DFT results

Formula & Symmetry & Method & Volume [Å³/atom] \\
\hline
rhombohedral ScBiFe$_2$O$_6$ & No. 146 & PET-OMat-S (machine-learned potential) & 12.1 \\